[transition-state theory on rev-vdW-DF2//r²SCAN+rVV10] Si(111), with one H on each top Si atom, etch step (*Si)3SiH + I(g) → (*Si)3Si• + HI(g) (I• taking H), 1.15 nm² cell (remark: r2SCAN+rVV10 missed its lab check on barriers; semilocal DFT tends to lower or remove radicals' barriers; the products lie above the transition state; the saddle may be that of another motion): log10 of the rate constant of crossing the barrier in s⁻¹ (from the adsorbed state, 25 °C) = 6.4, log10 of the rate constant of crossing the barrier in s⁻¹ (from the adsorbed state, 250 °C) = 9.8, log10 of the rate constant of crossing the barrier in s⁻¹ (from the adsorbed state, 600 °C) = 11.6
[transition-state theory on RPBE//r²SCAN+rVV10] a-SiO2 surface, OH coverage 4.1 nm⁻², reaction O-H* + (O)2Hf(C5H5)(NMe2)* → (O)3Hf(C5H5)* + HNMe2 (later ligand exchange; following O-H* + HfCp(NMe2)3 → O-Hf(C5H5)(NMe2)2* + HNMe2 and then O-H* + O-Hf(C5H5)(NMe2)2* → (O)2Hf(C5H5)(NMe2)* + HNMe2; the grafted Hf is bonded to two O of the surface), periodic surface cell, 1.45 nm² (remark: r2SCAN+rVV10 missed its lab check on barriers; a lower path may exist; may be largely strain; one patch of a glass that a learned potential made): log10 of the rate constant of crossing the barrier in s⁻¹ (100 °C) = -35.7, log10 of the rate constant of crossing the barrier in s⁻¹ (200 °C) = -25.8, log10 of the rate constant of crossing the barrier in s⁻¹ (300 °C) = -19.3, log10 of the rate constant of crossing the barrier in s⁻¹ (400 °C) = -14.7